Q: What does G0W0@r²SCAN give for ordered AuI0.25Cl1.75 (P1) (start: r²SCAN)?
A: The least direct gap by G0W0 from r2SCAN is 2.32 eV and the excess of the least direct gap over the band gap by G0W0 from r2SCAN is 0.07 eV.

Q: What does G0W0@r²SCAN give for potassium actinium fluoride (KAcF4) (I4_1/amd)?
A: The least direct gap by G0W0 from r2SCAN is 10.44 eV and the excess of the least direct gap over the band gap by G0W0 from r2SCAN is 0.00 eV.

Q: What does G0W0@r²SCAN give for rubidium hexachloroplumbate (Fm-3m) (start: r²SCAN)?
A: The least direct gap by G0W0 from r2SCAN is 3.44 eV and the excess of the least direct gap over the band gap by G0W0 from r2SCAN is 0.00 eV.

Task: estimate the G0W0@r²SCAN result for titanium niobium oxide (Cm) (start: r²SCAN).
Answer: least direct gap by G0W0 from r2SCAN 3.95 eV and excess of the least direct gap over the band gap by G0W0 from r2SCAN 0.26 eV

Q: What does G0W0@r²SCAN give for strontium tellurite (R3m)?
A: The least direct gap by G0W0 from r2SCAN is 3.02 eV and the excess of the least direct gap over the band gap by G0W0 from r2SCAN is 0.00 eV.

Task: estimate the G0W0@r²SCAN result for thallium gold fluoride (TlAuF4) (P4/mbm) (start: r²SCAN).
Answer: least direct gap by G0W0 from r2SCAN 4.63 eV and excess of the least direct gap over the band gap by G0W0 from r2SCAN 0.47 eV

Task: estimate the G0W0@r²SCAN result for rubidium lutetium magnesium selenide (RbLuMg3Se5) (R3m).
Answer: least direct gap by G0W0 from r2SCAN 4.03 eV and excess of the least direct gap over the band gap by G0W0 from r2SCAN 0.28 eV

Q: What does G0W0@r²SCAN give for sodium cyanate (R3m) (start: r²SCAN)?
A: The least direct gap by G0W0 from r2SCAN is 8.46 eV and the excess of the least direct gap over the band gap by G0W0 from r2SCAN is 0.21 eV.

Q: What does G0W0@r²SCAN give for barium magnesium thorium oxide (Ba5Mg2Th2O11) (I4/mmm) (start: r²SCAN)?
A: The least direct gap by G0W0 from r2SCAN is 4.11 eV and the excess of the least direct gap over the band gap by G0W0 from r2SCAN is 0.15 eV.

Q: What does G0W0@r²SCAN give for zirconium molybdate (C2/m)?
A: The least direct gap by G0W0 from r2SCAN is 5.00 eV and the excess of the least direct gap over the band gap by G0W0 from r2SCAN is 0.20 eV.

Measurements on LiBr (Fm-3m) find a band gap of 7.9 eV.
Q: What does G0W0@r²SCAN give for zinc-blende lithium bromide (start: r²SCAN)?
A: The least direct gap by G0W0 from r2SCAN is 7.99 eV and the excess of the least direct gap over the band gap by G0W0 from r2SCAN is 0.00 eV.

Task: estimate the G0W0@r²SCAN result for CaIn2P2 (P63/mmc).
Answer: least direct gap by G0W0 from r2SCAN 1.34 eV and excess of the least direct gap over the band gap by G0W0 from r2SCAN 0.08 eV

Q: What does G0W0@r²SCAN give for sodium hexachloroniobate (R3) (start: r²SCAN)?
A: The least direct gap by G0W0 from r2SCAN is 4.50 eV and the excess of the least direct gap over the band gap by G0W0 from r2SCAN is 0.00 eV.

Task: estimate the G0W0@r²SCAN result for LuOCl (R-3m).
Answer: least direct gap by G0W0 from r2SCAN 7.17 eV and excess of the least direct gap over the band gap by G0W0 from r2SCAN 0.19 eV

Q: What does G0W0@r²SCAN give for radium zirconium selenide (RaZrSe3) (Pm-3m)?
A: The least direct gap by G0W0 from r2SCAN is 1.42 eV and the excess of the least direct gap over the band gap by G0W0 from r2SCAN is 0.40 eV.

Q: What does G0W0@r²SCAN give for Cs2AgGaC6 (Amm2)?
A: The least direct gap by G0W0 from r2SCAN is 5.43 eV and the excess of the least direct gap over the band gap by G0W0 from r2SCAN is 0.28 eV.

Q: What does G0W0@r²SCAN give for CaMg4CdN4 (P-3m1) (start: r²SCAN)?
A: The least direct gap by G0W0 from r2SCAN is 2.66 eV and the excess of the least direct gap over the band gap by G0W0 from r2SCAN is 0.05 eV.

Task: estimate the G0W0@r²SCAN result for Cs2AsF5 (Cmcm).
Answer: least direct gap by G0W0 from r2SCAN 8.50 eV and excess of the least direct gap over the band gap by G0W0 from r2SCAN 0.06 eV

Task: estimate the G0W0@r²SCAN result for Li2ThP2 (P-3m1) (start: r²SCAN).
Answer: least direct gap by G0W0 from r2SCAN 1.99 eV and excess of the least direct gap over the band gap by G0W0 from r2SCAN 0.30 eV

Task: estimate the G0W0@r²SCAN result for potassium tetrafluoroscandate (Amm2) (start: r²SCAN).
Answer: least direct gap by G0W0 from r2SCAN 11.03 eV and excess of the least direct gap over the band gap by G0W0 from r2SCAN 0.12 eV

Q: What does G0W0@r²SCAN give for larnite (dicalcium silicate)?
A: The least direct gap by G0W0 from r2SCAN is 7.84 eV and the excess of the least direct gap over the band gap by G0W0 from r2SCAN is 0.00 eV.

Task: estimate the G0W0@r²SCAN result for germanium nitride (C2/m) (start: r²SCAN).
Answer: least direct gap by G0W0 from r2SCAN 2.96 eV and excess of the least direct gap over the band gap by G0W0 from r2SCAN 0.14 eV

Task: estimate the G0W0@r²SCAN result for CaAl2Se4 (I-4) (start: r²SCAN).
Answer: least direct gap by G0W0 from r2SCAN 4.71 eV and excess of the least direct gap over the band gap by G0W0 from r2SCAN 0.00 eV

Task: estimate the G0W0@r²SCAN result for intermetallic NaCaBi (F-43m) (start: r²SCAN).
Answer: least direct gap by G0W0 from r2SCAN 2.09 eV and excess of the least direct gap over the band gap by G0W0 from r2SCAN 0.00 eV

Task: estimate the G0W0@r²SCAN result for gold aluminum oxide (AuAlO2) (I4_1/a) (start: r²SCAN).
Answer: least direct gap by G0W0 from r2SCAN 1.66 eV and excess of the least direct gap over the band gap by G0W0 from r2SCAN 0.02 eV

Q: What does G0W0@r²SCAN give for cesium lutetium selenide (CsLu5Se8) (C2/m) (start: r²SCAN)?
A: The least direct gap by G0W0 from r2SCAN is 3.15 eV and the excess of the least direct gap over the band gap by G0W0 from r2SCAN is 0.19 eV.

Task: estimate the G0W0@r²SCAN result for potassium palladium oxide (K2PdO2) (Immm) (start: r²SCAN).
Answer: least direct gap by G0W0 from r2SCAN 3.95 eV and excess of the least direct gap over the band gap by G0W0 from r2SCAN 0.28 eV

Task: estimate the G0W0@r²SCAN result for ScZnPO (R-3m) (start: r²SCAN).
Answer: least direct gap by G0W0 from r2SCAN 1.78 eV and excess of the least direct gap over the band gap by G0W0 from r2SCAN 0.06 eV

Q: What does G0W0@r²SCAN give for ilmenite-type zinc metasilicate (R-3)?
A: The least direct gap by G0W0 from r2SCAN is 7.11 eV and the excess of the least direct gap over the band gap by G0W0 from r2SCAN is 0.21 eV.

Task: estimate the G0W0@r²SCAN result for intermetallic K2NaInBi2 (Ibam) (start: r²SCAN).
Answer: least direct gap by G0W0 from r2SCAN 0.84 eV and excess of the least direct gap over the band gap by G0W0 from r2SCAN 0.00 eV

Q: What does G0W0@r²SCAN give for lithium silver aluminum sulfide (LiAgAl2S4) (Pc) (start: r²SCAN)?
A: The least direct gap by G0W0 from r2SCAN is 4.69 eV and the excess of the least direct gap over the band gap by G0W0 from r2SCAN is 0.18 eV.

Q: What does G0W0@r²SCAN give for Nowotny–Juza lithium zinc phosphide (start: r²SCAN)?
A: The least direct gap by G0W0 from r2SCAN is 2.75 eV and the excess of the least direct gap over the band gap by G0W0 from r2SCAN is 0.62 eV.